DFT results

compound; space group; method; remark; E_form [eV atom⁻¹]
SrC6; #221; PET-OMat-S (machine-learned potential); -; 1.83
CoPdS3; #161; DFT (PBEsol); -; -0.37
2H-WSSe; -; rev-vdW-DF2; -; -0.50
Hf6NO; #147; hybrid DFT (HSE06); doubtful: it includes the strain energy of another functional's geometry; -1.20